WC-type tantalum mononitride, Au-vacancy pair (Au_Ta–Va_Ta), in the lowest form on its migration path by DFT-PBEsol (remark: a rival form or path lies close; not checked against measurements) -> lowest principal elastic dipole moment (positive sign: defect expands the lattice) -17.5 eV, second-largest principal component of the elastic dipole tensor (positive if the defect expands the lattice) 5.7 eV, highest principal component of the elastic dipole tensor, P_max (positive for expansion of the host) 6.0 eV
hafnium zirconate (HfZrO4) (Pc), Si-Ta pair (Si_Hf–Ta_Hf), an ordered alloy, in its lowest form at each charge by DFT-r2SCAN (remark: not checked against measurements) -> lowest eigenvalue of the elastic dipole tensor in charge state -1, with the Fermi level at the VBM (positive for lattice expansion) -5.2 eV, intermediate principal value of the force dipole tensor (elastic dipole, positive for dilation of the crystal) in the -1 charge state, EF at the valence band top 6.5 eV, maximum principal elastic dipole, charge -1, EF − E_VBM = 0 (positive for expansion) 7.4 eV
hafnium orthosilicate (HfSiO4) (I4_1/amd), S at an interstitial site (S_i), in the lowest form on its migration path by DFT-HSE06 (remark: not checked against measurements) -> lowest eigenvalue of the elastic dipole tensor in charge state +2, with the Fermi level at the VBM (positive for lattice expansion) 3.8 eV, intermediate principal value of the force dipole tensor (elastic dipole, positive for dilation of the crystal) in the +2 charge state, EF at the valence band top 17.9 eV, maximum principal elastic dipole, charge +2, EF − E_VBM = 0 (positive for expansion) 31.6 eV
aluminium nitride (AlN), Hf-Sc pair (Hf_Al–Sc_Al), in its lowest form at each charge by DFT-HSE06 (remark: not checked against measurements) -> algebraically smallest eigenvalue of Pij, the elastic dipole tensor, in the 0 charge state (positive if the crystal expands) 19.0 eV, intermediate eigenvalue of the elastic dipole tensor in charge state 0 (positive for lattice expansion) 22.4 eV, elastic dipole tensor, max. principal value (q = 0, > 0 for expansion) 25.2 eV
elemental silicon (Si), substitutional Au atom paired with vanadium at an interstitial site, in its lowest form at each charge by DFT-HSE06 (remark: the spin is unsure) -> algebraically smallest eigenvalue of Pij, the elastic dipole tensor, in the 0 charge state (positive if the crystal expands) 2.1 eV, intermediate eigenvalue of the elastic dipole tensor in charge state 0 (positive for lattice expansion) 5.8 eV, elastic dipole tensor, max. principal value (q = 0, > 0 for expansion) 10.0 eV
tetragonal rutile stannic oxide, Sb-Zn pair (Sb_Sn–Zn_Sn), in its lowest form at each charge by HSEsol (remark: not checked against measurements) -> lowest eigenvalue of the elastic dipole tensor in charge state -1, with the Fermi level at the VBM (positive for lattice expansion) -4.1 eV, intermediate principal value of the force dipole tensor (elastic dipole, positive for dilation of the crystal) in the -1 charge state, EF at the valence band top -2.1 eV, maximum principal elastic dipole, charge -1, EF − E_VBM = 0 (positive for expansion) -1.7 eV
beta-gallia (C2/m), Ca-Cl pair (Ca_Ga–Cl_O), in its lowest form at each charge by DD-r²SCAN (remark: not checked against measurements) -> algebraically smallest eigenvalue of Pij, the elastic dipole tensor, in the 0 charge state (positive if the crystal expands) 23.6 eV, intermediate eigenvalue of the elastic dipole tensor in charge state 0 (positive for lattice expansion) 27.0 eV, elastic dipole tensor, max. principal value (q = 0, > 0 for expansion) 30.4 eV
zincblende zinc(II) sulfide, Na-Na pair (Na_Zn–Na_Zn), in its lowest form at each charge by DD-r²SCAN (remark: not checked against measurements) -> algebraically smallest eigenvalue of Pij, the elastic dipole tensor, in the 0 charge state (positive if the crystal expands) 3.4 eV, intermediate eigenvalue of the elastic dipole tensor in charge state 0 (positive for lattice expansion) 13.7 eV, elastic dipole tensor, max. principal value (q = 0, > 0 for expansion) 15.0 eV
gallium(III) nitride (GaN), Zn-F pair (Zn_Ga–F_i), in its lowest form at each charge by DFT-r2SCAN (remark: not checked against measurements) -> lowest eigenvalue of the elastic dipole tensor in charge state -1, with the Fermi level at the VBM (positive for lattice expansion) 10.3 eV, intermediate principal value of the force dipole tensor (elastic dipole, positive for dilation of the crystal) in the -1 charge state, EF at the valence band top 11.7 eV, maximum principal elastic dipole, charge -1, EF − E_VBM = 0 (positive for expansion) 19.9 eV
monoclinic ZrO2 (P21/c), Nb on Zr's site next to Sc on Zr's site, in its lowest form at each charge by DD-r²SCAN (remark: the supercell may bias an open shell's anisotropy; not checked against measurements) -> lowest eigenvalue of the elastic dipole tensor in charge state -1, with the Fermi level at the VBM (positive for lattice expansion) -5.6 eV, intermediate principal value of the force dipole tensor (elastic dipole, positive for dilation of the crystal) in the -1 charge state, EF at the valence band top -3.1 eV, maximum principal elastic dipole, charge -1, EF − E_VBM = 0 (positive for expansion) 0.9 eV
4H-carborundum (P6_3mc), N-N pair (N_C–N_C), in its lowest form at each charge by DFT-r2SCAN (remark: not checked against measurements) -> algebraically smallest eigenvalue of Pij, the elastic dipole tensor, in the 0 charge state (positive if the crystal expands) -8.0 eV, intermediate eigenvalue of the elastic dipole tensor in charge state 0 (positive for lattice expansion) -3.9 eV, elastic dipole tensor, max. principal value (q = 0, > 0 for expansion) 8.9 eV
α-quartz silicon dioxide, N-Zr pair (N_O–Zr_Si), in its lowest form at each charge by DFT-r2SCAN (remark: the supercell may bias an open shell's anisotropy; depends on the cell's size; not checked against measurements) -> lowest eigenvalue of the elastic dipole tensor in charge state +2, with the Fermi level at the VBM (positive for lattice expansion) -18.0 eV, intermediate principal value of the force dipole tensor (elastic dipole, positive for dilation of the crystal) in the +2 charge state, EF at the valence band top 4.4 eV, maximum principal elastic dipole, charge +2, EF − E_VBM = 0 (positive for expansion) 16.1 eV
baddeleyite-type hafnium dioxide, N-Ta pair (N_O–Ta_Hf), in its lowest form at each charge by DD-r²SCAN (remark: not checked against measurements) -> algebraically smallest eigenvalue of Pij, the elastic dipole tensor, in the 0 charge state (positive if the crystal expands) -5.5 eV, intermediate eigenvalue of the elastic dipole tensor in charge state 0 (positive for lattice expansion) -2.9 eV, elastic dipole tensor, max. principal value (q = 0, > 0 for expansion) -1.5 eV
anatase TiO2 (I41/amd), interstitial Pd, in the lowest form on its migration path by DFT-r2SCAN (remark: not checked against measurements) -> lowest eigenvalue of the elastic dipole tensor in charge state +2, with the Fermi level at the VBM (positive for lattice expansion) 10.5 eV, intermediate principal value of the force dipole tensor (elastic dipole, positive for dilation of the crystal) in the +2 charge state, EF at the valence band top 14.2 eV, maximum principal elastic dipole, charge +2, EF − E_VBM = 0 (positive for expansion) 14.2 eV
Si2N2O (Cmc21), interstitial Cr, in the lowest form on its migration path by DFT-HSE06 (remark: a rival form or path lies close; the supercell may bias an open shell's anisotropy; not checked against measurements) -> lowest eigenvalue of the elastic dipole tensor in charge state +2, with the Fermi level at the VBM (positive for lattice expansion) -11.2 eV, intermediate principal value of the force dipole tensor (elastic dipole, positive for dilation of the crystal) in the +2 charge state, EF at the valence band top -6.2 eV, maximum principal elastic dipole, charge +2, EF − E_VBM = 0 (positive for expansion) -2.2 eV
c-boron nitride, Be-Be pair (Be_B–Be_B), in its lowest form at each charge by HSEsol (remark: the spin is unsure; not checked against measurements) -> algebraically smallest eigenvalue of Pij, the elastic dipole tensor, in the 0 charge state (positive if the crystal expands) 2.8 eV, intermediate eigenvalue of the elastic dipole tensor in charge state 0 (positive for lattice expansion) 18.3 eV, elastic dipole tensor, max. principal value (q = 0, > 0 for expansion) 19.1 eV
sapphire (aluminium oxide), Ga-Y pair (Ga_Al–Y_Al), in its lowest form at each charge by DD-r²SCAN (remark: not checked against measurements) -> algebraically smallest eigenvalue of Pij, the elastic dipole tensor, in the 0 charge state (positive if the crystal expands) 18.9 eV, intermediate eigenvalue of the elastic dipole tensor in charge state 0 (positive for lattice expansion) 32.1 eV, elastic dipole tensor, max. principal value (q = 0, > 0 for expansion) 32.1 eV
C (Fd-3m), Al on C's site next to Al on C's site, in its lowest form at each charge by DFT-HSE06 (remark: the pair may not be bound) -> lowest eigenvalue of the elastic dipole tensor in charge state -1, with the Fermi level at the VBM (positive for lattice expansion) 37.3 eV, intermediate principal value of the force dipole tensor (elastic dipole, positive for dilation of the crystal) in the -1 charge state, EF at the valence band top 58.1 eV, maximum principal elastic dipole, charge -1, EF − E_VBM = 0 (positive for expansion) 61.3 eV
β-trisilicon tetranitride, Hf-Si pair (Hf_Si–Si_N), in its lowest form at each charge by DFT-HSE06 (remark: the pair may not be bound; not checked against measurements) -> lowest eigenvalue of the elastic dipole tensor in charge state -1, with the Fermi level at the VBM (positive for lattice expansion) 13.2 eV, intermediate principal value of the force dipole tensor (elastic dipole, positive for dilation of the crystal) in the -1 charge state, EF at the valence band top 19.4 eV, maximum principal elastic dipole, charge -1, EF − E_VBM = 0 (positive for expansion) 35.2 eV
cubic scandium(III) oxide (Ia-3), Mg-vacancy pair (Mg_Sc–Va_Sc), in its lowest form at each charge by DFT-r2SCAN (remark: the supercell may bias an open shell's anisotropy; not checked against measurements) -> lowest eigenvalue of the elastic dipole tensor in charge state -1, with the Fermi level at the VBM (positive for lattice expansion) -6.3 eV, intermediate principal value of the force dipole tensor (elastic dipole, positive for dilation of the crystal) in the -1 charge state, EF at the valence band top 5.0 eV, maximum principal elastic dipole, charge -1, EF − E_VBM = 0 (positive for expansion) 6.9 eV
alpha-quartz GeO2 (P3121), P on Ge's site next to a vacancy of Ge, in its lowest form at each charge by DD-r²SCAN (remark: depends on the cell's size; not checked against measurements) -> lowest eigenvalue of the elastic dipole tensor in charge state -1, with the Fermi level at the VBM (positive for lattice expansion) -22.7 eV, intermediate principal value of the force dipole tensor (elastic dipole, positive for dilation of the crystal) in the -1 charge state, EF at the valence band top -6.2 eV, maximum principal elastic dipole, charge -1, EF − E_VBM = 0 (positive for expansion) 2.8 eV
CuAu-I ordered GaInAs2 (P-4m2), Au replacing Ga (Au_Ga), an ordered alloy, in its lowest form at each charge by DFT-HSE06 (remark: not checked against measurements) -> lowest eigenvalue of the elastic dipole tensor in charge state -1, with the Fermi level at the VBM (positive for lattice expansion) -0.5 eV, intermediate principal value of the force dipole tensor (elastic dipole, positive for dilation of the crystal) in the -1 charge state, EF at the valence band top 2.4 eV, maximum principal elastic dipole, charge -1, EF − E_VBM = 0 (positive for expansion) 2.4 eV
zinc-blende GaP (F-43m), interstitial C, in the lowest form on its migration path by DFT-PBEsol (remark: not checked against measurements) -> lowest eigenvalue of the elastic dipole tensor in charge state +2, with the Fermi level at the VBM (positive for lattice expansion) -0.4 eV, intermediate principal value of the force dipole tensor (elastic dipole, positive for dilation of the crystal) in the +2 charge state, EF at the valence band top 6.4 eV, maximum principal elastic dipole, charge +2, EF − E_VBM = 0 (positive for expansion) 16.9 eV
fluorite calcium difluoride, O-Y pair (O_F–Y_Ca), in its lowest form at each charge by DD-r²SCAN (remark: the supercell may bias an open shell's anisotropy; not checked against measurements) -> lowest eigenvalue of the elastic dipole tensor in charge state +1, with the Fermi level at the VBM (positive for lattice expansion) -0.7 eV, intermediate principal value of the force dipole tensor (elastic dipole, positive for dilation of the crystal) in the +1 charge state, EF at the valence band top 2.2 eV, maximum principal elastic dipole, charge +1, EF − E_VBM = 0 (positive for expansion) 2.8 eV